Calculated properties

gallium nitride, Sn-Li pair (Sn(Ga)–Li(Ga)), ground-state configuration in each charge state / DD-r2SCAN (remark: the spin is unsure; not checked against measurements) / relaxation volume in charge state +1 with the Fermi level at the valence band maximum 9.4 Å^3 / relaxation volume in charge state +1 with the Fermi level at the conduction band minimum 15.4 Å^3 / ∂E^f/∂ε_biax, (001) plane, tensile ε > 0, q = +1, EF = VBM -221 meV/% / lowest slope of formation energy vs. tensile strain among defect orientations, uniaxial stress along [100], charge +1, Fermi level at the valence band maximum -78 meV/% / max. dE_f/dε over orientations (uniaxial stress ∥ [100], tensile ε > 0, q = +1, EF = E_VBM) -67 meV/%